First-principles data

Formula & System & Functional & Remark & Isotropic ⁶⁷Zn hyperfine coupling [MHz] & Principal ⁶⁷Zn hyperfine value (smallest in size) [MHz] & Principal ⁶⁷Zn hyperfine value (middle in size) [MHz] & Principal ⁶⁷Zn hyperfine value (largest in size) [MHz] \\
\hline
amorphous InGaZnO4 & Zn atom (neighbours O at 1.93, 1.97, 2.05 and 2.11 Å; H at 1.73 Å; nearest metal In at 3.16 Å; 1.73 Å from the defect) at interstitial H (charge 0; as H on metal; nearest metals Zn at 1.7 Å, Zn at 2.7 Å, Zn at 2.8 Å, Ga at 2.9 Å and Zn at 3.0 Å) & HSE06 on r2SCAN geometries & a learned potential made the glass; the isotropic part lacks core polarization; this form is never the stable one in HSE06 & 5.9 & 1.7 & -11.2 & 27.2 \\
gallium zinc oxide (amorphous, 1 Ga per 5 Zn) & Zn atom (neighbours O at 1.83, 1.90 and 2.03 Å; H at 1.68 Å; nearest metal Zn at 2.71 Å; 1.68 Å from the defect) at interstitial H (charge 0; as H on metal; nearest metals Zn at 1.7 Å, Zn at 1.8 Å, Zn at 3.0 Å, Zn at 3.1 Å and Zn at 3.3 Å) & r2SCAN & a learned potential made the glass; the isotropic part lacks core polarization; this form is never the stable one in HSE06 & -64.0 & -51.0 & -57.0 & -85.0 \\
amorphous Ga-Zn oxide (Ga:Zn = 1:1) & Zn atom (neighbours O at 1.92, 1.92 and 2.00 Å; nearest metal Ga at 2.68 Å; 1.82 Å from the defect) at an O vacancy (charge +1; the missing O was bonded to 1 Ga and 2 Zn; nearest metals Ga at 1.6 Å, Zn at 1.8 Å, Zn at 2.3 Å, Ga at 3.1 Å and Ga at 3.5 Å) & HSE06 on r2SCAN geometries & not checked against measurements; a learned potential made the glass; the isotropic part lacks core polarization; this form is never the stable one in HSE06 & 85.0 & 73.0 & 78.0 & 103 \\